Relaxed structures from a DFT study of the ligand transfer F* + SnCl4 → Cl* + SnFCl3, which hands Cl to a top Si atom (originally bonded to 3 O and 1 F) on amorphous SiO2 with 4.1 F per nm²

They can include metastable forms and reference structures, such as a clean host or a free molecule. Learned potentials proposed many of the starting structures, and made any amorphous part.

A slab (Cl4F6H6O54Si29Sn), relaxed in r2SCAN+rVV10 with the first 43 atoms held:
100
Lattice="12.0481 0 0 -0.1842 12.0409 0 0 0 27.5" pbc="T T F"
H 6.495 8.504 6
H 1.397 2.37 6.221
H 5.891 4.253 6.189
H 11.44 11.547 6.235
O 0.269 11.591 6.618
O 0.771 2.226 6.933
O 8.161 3.645 7.092
H 10.633 4.226 7.212
Si 6.606 3.958 7.436
Si 6.571 8.685 7.449
Si 0.771 0.764 7.654
O 7.192 10.182 7.743
H 2.94 4.14 7.884
Si 9.444 3.98 8.027
O 5.941 2.668 8.148
O 7.549 7.546 8.092
O 5.076 8.57 8.086
O 2.237 0.405 8.21
O 6.488 5.182 8.481
O 9.145 0.083 8.704
O 11.695 0.874 8.784
O 9.067 5.368 8.81
O 3.884 10.753 8.875
O 9.703 2.679 8.951
Si 7.654 6.183 8.968
Si 7.948 10.878 9
Si 3.326 0.06 9.347
Si 10.2 1.178 9.301
Si 2.994 4.342 9.335
Si 4.285 9.267 9.312
Si 5.335 2.545 9.649
O 8.806 9.659 9.647
O 4.435 1.199 9.654
O 2.707 5.875 9.705
O 2.968 8.441 9.835
O 4.384 3.811 9.963
O 1.833 3.47 10.075
O 6.863 11.426 10.101
O 7.36 6.45 10.524
O 5.329 9.28 10.562
Si 2.962 7.071 10.73
O 2.308 11.819 10.685
O 6.532 2.605 10.753
O 10.302 1.1 10.918
Si 9.246 9.624 11.223
O 11.594 3.33 11.382
O 4.436 6.92 11.385
Si 1.16 3.297 11.527
O 8.942 3.233 11.634
O 9.225 8.067 11.607
O 10.691 10.256 11.572
Si 7.023 11.508 11.711
O 1.729 7.091 11.777
Si 10.344 2.44 11.852
Si 7.984 7.066 11.884
Si 5.256 8.248 11.857
Si 7.553 2.478 11.969
O 7.843 0.889 12.12
O 8.103 10.374 12.107
Si 2.123 0.345 12.165
O 1.657 1.896 12.151
O 1.549 4.551 12.475
O 6.695 7.855 12.482
O 5.62 11.338 12.482
O 11.453 6.121 12.736
O 0.695 11.513 12.733
Si 1.031 6.048 12.81
O 8.694 6.006 12.877
O 4.331 8.855 13.026
Si 11.354 10.733 12.987
O 3.443 0.272 13.104
O 10.468 2.07 13.412
O 7.033 2.948 13.425
Si 10.117 6.093 13.664
Si 4.686 11.861 13.716
O 10.252 11.576 13.825
O 11.657 9.408 13.87
O 1.54 6.442 14.284
Si 9.971 0.943 14.459
O 5.693 0.973 14.483
F 10.153 4.782 14.533
O 10.143 7.376 14.643
Si 4.194 9.116 14.609
Si 6.998 1.9 14.675
O 8.387 1.058 14.784
Cl 4.053 4.129 14.761
O 4.428 10.693 14.806
Si 11.094 8.583 15.139
O 2.747 8.658 15.134
F 5.292 8.31 15.392
Si 1.746 7.455 15.511
F 10.733 1.154 15.813
F 6.818 2.708 16.004
O 0.318 8.04 15.971
Cl 0.539 3.87 16.122
F 10.239 9.502 16.076
Cl 2.815 1 16.408
Sn 2.736 3.302 16.463
F 2.366 6.635 16.702
Cl 3.501 4.019 18.495

A slab (Cl4F6H6O54Si29Sn), relaxed in r2SCAN+rVV10 with the first 43 atoms held:
100
Lattice="12.0481 0 0 -0.1842 12.0409 0 0 0 27.5" pbc="T T F"
H 6.495 8.504 6
H 1.397 2.37 6.221
H 5.891 4.253 6.189
H 11.44 11.547 6.235
O 0.269 11.591 6.618
O 0.771 2.226 6.933
O 8.161 3.645 7.092
H 10.633 4.226 7.212
Si 6.606 3.958 7.436
Si 6.571 8.685 7.449
Si 0.771 0.764 7.654
O 7.192 10.182 7.743
H 2.94 4.14 7.884
Si 9.444 3.98 8.027
O 5.941 2.668 8.148
O 7.549 7.546 8.092
O 5.076 8.57 8.086
O 2.237 0.405 8.21
O 6.488 5.182 8.481
O 9.145 0.083 8.704
O 11.695 0.874 8.784
O 9.067 5.368 8.81
O 3.884 10.753 8.875
O 9.703 2.679 8.951
Si 7.654 6.183 8.968
Si 7.948 10.878 9
Si 3.326 0.06 9.347
Si 10.2 1.178 9.301
Si 2.994 4.342 9.335
Si 4.285 9.267 9.312
Si 5.335 2.545 9.649
O 8.806 9.659 9.647
O 4.435 1.199 9.654
O 2.707 5.875 9.705
O 2.968 8.441 9.835
O 4.384 3.811 9.963
O 1.833 3.47 10.075
O 6.863 11.426 10.101
O 7.36 6.45 10.524
O 5.329 9.28 10.562
Si 2.962 7.071 10.73
O 2.308 11.819 10.685
O 6.532 2.605 10.753
O 10.302 1.106 10.918
Si 9.238 9.623 11.224
O 11.587 3.345 11.382
O 4.442 6.916 11.372
Si 1.153 3.303 11.524
O 8.935 3.235 11.634
O 9.225 8.067 11.609
O 10.677 10.269 11.569
Si 7.015 11.505 11.712
Si 10.34 2.447 11.849
O 1.752 7.093 11.802
Si 7.989 7.059 11.888
Si 5.261 8.24 11.852
Si 7.55 2.474 11.968
O 7.84 0.885 12.122
O 1.635 1.895 12.137
O 8.09 10.367 12.108
Si 2.113 0.351 12.159
O 1.557 4.548 12.477
O 6.698 7.847 12.482
O 5.61 11.342 12.485
O 11.462 6.132 12.703
O 0.688 11.518 12.728
Si 1.036 6.045 12.817
O 8.709 6.007 12.886
O 4.334 8.845 13.022
Si 11.345 10.741 12.982
O 3.43 0.299 13.104
O 10.457 2.074 13.409
O 7.014 2.938 13.419
Si 10.143 6.091 13.656
Si 4.666 11.862 13.712
O 10.248 11.583 13.83
O 11.656 9.414 13.854
O 1.506 6.405 14.312
O 5.675 0.966 14.497
Si 9.962 0.951 14.458
F 10.225 4.771 14.51
O 10.19 7.362 14.649
Si 4.242 9.103 14.608
Si 6.985 1.893 14.667
O 8.376 1.059 14.787
O 4.363 10.696 14.792
Cl 4.696 5.344 14.984
Si 11.123 8.588 15.133
O 2.874 8.52 15.208
F 5.473 8.429 15.323
Si 1.765 7.401 15.547
F 10.725 1.178 15.808
F 6.805 2.73 15.982
O 0.367 8.091 15.958
F 10.255 9.496 16.068
Cl 7.918 5.773 16.763
F 2.25 6.55 16.772
Sn 5.65 5.6 17.082
Cl 4.96 7.462 18.237
Cl 5.054 3.812 18.388

A slab (Cl4F6H6O54Si29Sn), relaxed in r2SCAN+rVV10 with the first 43 atoms held:
100
Lattice="12.0481 0 0 -0.1842 12.0409 0 0 0 27.5" pbc="T T F"
H 6.495 8.504 6
H 1.397 2.37 6.221
H 5.891 4.253 6.189
H 11.44 11.547 6.235
O 0.269 11.591 6.618
O 0.771 2.226 6.933
O 8.161 3.645 7.092
H 10.633 4.226 7.212
Si 6.606 3.958 7.436
Si 6.571 8.685 7.449
Si 0.771 0.764 7.654
O 7.192 10.182 7.743
H 2.94 4.14 7.884
Si 9.444 3.98 8.027
O 5.941 2.668 8.148
O 7.549 7.546 8.092
O 5.076 8.57 8.086
O 2.237 0.405 8.21
O 6.488 5.182 8.481
O 9.145 0.083 8.704
O 11.695 0.874 8.784
O 9.067 5.368 8.81
O 3.884 10.753 8.875
O 9.703 2.679 8.951
Si 7.654 6.183 8.968
Si 7.948 10.878 9
Si 3.326 0.06 9.347
Si 10.2 1.178 9.301
Si 2.994 4.342 9.335
Si 4.285 9.267 9.312
Si 5.335 2.545 9.649
O 8.806 9.659 9.647
O 4.435 1.199 9.654
O 2.707 5.875 9.705
O 2.968 8.441 9.835
O 4.384 3.811 9.963
O 1.833 3.47 10.075
O 6.863 11.426 10.101
O 7.36 6.45 10.524
O 5.329 9.28 10.562
Si 2.962 7.071 10.73
O 2.308 11.819 10.685
O 6.532 2.605 10.753
O 10.303 1.107 10.918
Si 9.238 9.627 11.227
O 11.583 3.35 11.374
O 4.441 6.92 11.377
Si 1.148 3.298 11.52
O 8.932 3.238 11.631
O 9.225 8.07 11.609
O 10.673 10.275 11.585
Si 7.015 11.51 11.711
Si 10.338 2.452 11.844
O 1.753 7.086 11.806
Si 7.99 7.062 11.884
Si 5.261 8.245 11.854
Si 7.548 2.477 11.971
O 7.842 0.889 12.123
O 1.623 1.883 12.122
O 8.088 10.371 12.11
Si 2.111 0.343 12.161
O 1.556 4.54 12.474
O 6.699 7.848 12.483
O 5.61 11.349 12.482
O 11.47 6.134 12.736
O 0.696 11.501 12.739
Si 1.046 6.035 12.828
O 8.707 5.999 12.868
O 4.342 8.856 13.025
Si 11.345 10.739 13.001
O 3.433 0.298 13.101
O 10.462 2.083 13.404
O 7.016 2.944 13.423
Si 10.13 6.084 13.658
Si 4.671 11.871 13.712
O 11.634 9.406 13.874
O 10.265 11.596 13.856
O 1.542 6.381 14.321
O 5.679 0.975 14.494
Si 9.967 0.97 14.461
F 10.188 4.762 14.508
O 10.138 7.36 14.646
Si 4.179 9.121 14.604
Si 6.986 1.905 14.679
O 8.382 1.071 14.789
O 4.384 10.704 14.796
O 2.736 8.632 15.107
Si 11.085 8.571 15.141
Cl 1.865 2.436 15.256
F 5.285 8.343 15.404
Si 1.744 7.432 15.524
F 10.726 1.229 15.814
F 6.804 2.729 15.995
O 0.314 8.03 15.962
F 10.23 9.483 16.086
F 2.361 6.658 16.739
Sn 1.308 2.966 17.429
Cl 11.708 4.564 17.398
Cl 0.604 1.09 18.542
Cl 3.184 3.777 18.467
